Calculated properties

orthorhombic Sn₂TiSiO₈ (Immm)
functional: RPBE
remark: doubtful: it includes the strain energy of another functional's geometry
SnSiO₄–SnTiO₄ mixing energy (Cmmm endmembers as reference): 14.50 meV/atom